Computed values

Within r2SCAN, Ta3Co5B2 (P4/mbm, No. 127) is found to have a theoretical density of 12.40 g/cm3, a formation energy with respect to competing phases of 39 meV per atom, a cohesive energy of the solid of 6.36 eV per atom and a DOS at EF of 0.26 per eV per atom.

Within r2SCAN, Al2HfN3 (P3m1, No. 156) is found to have a theoretical density of 6.99 g/cm3, a formation energy with respect to competing phases of 23 meV per atom, a cohesive energy of the solid of 6.36 eV per atom and a DOS at EF of 0.04 per eV per atom.

Zr2Ti2N3 (C2/m, No. 12) was studied in r2SCAN, where its theoretical density equals 6.17 g/cm3, its formation energy with respect to competing phases equals -19 meV per atom, its cohesive energy of the solid equals 6.78 eV per atom and its DOS at EF equals 0.47 per eV per atom.

La5P3Te (C2/m) was studied in HSE06, where its theoretical density equals 5.57 g/cm3 and its formation energy with respect to competing phases equals 27 meV per atom.

LaZnSiSb (Pmmn, No. 59) was studied in r2SCAN+rVV10, where its theoretical density equals 6.21 g/cm3, its formation energy with respect to competing phases equals 80 meV per atom, its cohesive energy of the solid equals 4.07 eV per atom and its DOS at EF equals 0.20 per eV per atom.

Within r2SCAN, BaIrO5 (P-1) is found to have a theoretical density of 7.02 g/cm3, a formation energy with respect to competing phases of 127 meV per atom and a cohesive energy of the solid of 4.63 eV per atom.

Within r2SCAN+rVV10, RhZn3As3 (R-3, No. 148) is found to have a theoretical density of 6.83 g/cm3, a formation energy with respect to competing phases of 265 meV per atom, a cohesive energy of the solid of 2.95 eV per atom and a DOS at EF of 0.19 per eV per atom.

α-quartz-type FePO4 (P3121) was studied in r2SCAN+U, where its theoretical density equals 3.01 g/cm3 and its formation energy with respect to competing phases equals 16 meV per atom. Measurements on it find a density of 3.02 g/cm³ (α, trigonal).

Within r2SCAN, YMo2N5 (Pnc2, No. 30) is found to have a theoretical density of 4.52 g/cm3, a formation energy with respect to competing phases of 111 meV per atom and a cohesive energy of the solid of 5.67 eV per atom.

Within r2SCAN+rVV10, AlTiSe3 (R3m, No. 160) is found to have a theoretical density of 4.56 g/cm3, a formation energy with respect to competing phases of 55 meV per atom, a cohesive energy of the solid of 4.48 eV per atom and a DOS at EF of 0.24 per eV per atom.

Within r2SCAN, Zn3BN3 (P6_3/mmc, No. 194) is found to have a theoretical density of 5.08 g/cm3, a formation energy with respect to competing phases of 77 meV per atom and a cohesive energy of the solid of 3.91 eV per atom.

Within r2SCAN+rVV10, Mn6As2Te3 (Cmme, No. 67) is found to have a theoretical density of 5.34 g/cm3, a formation energy with respect to competing phases of 10 meV per atom and a cohesive energy of the solid of 3.61 eV per atom.

Co6InN3 (Cmcm, No. 63) was studied in r2SCAN, where its theoretical density equals 5.29 g/cm3, its formation energy with respect to competing phases equals 106 meV per atom, its cohesive energy of the solid equals 4.43 eV per atom and its DOS at EF equals 0.46 per eV per atom.

Within PBEsol, Ti2MnGa5 (P4/mmm) is found to have a theoretical density of 7.24 g/cm3, a formation energy with respect to competing phases of 3 meV per atom and a DOS at EF of 0.33 per eV per atom.

NiFe2O4 (diiron nickel tetraoxide) (Pmma, No. 51) was studied in r2SCAN+U, where its theoretical density equals 5.30 g/cm3 and its formation energy with respect to competing phases equals 17 meV per atom. Experimentally, NiFe2O4 (spinel, Fd-3m) has a density of 5.368 g/cm³ (X-ray density, synthetic).

BaCo4RuO7 (Cc, No. 9) was studied in r2SCAN+U, where its theoretical density equals 6.03 g/cm3.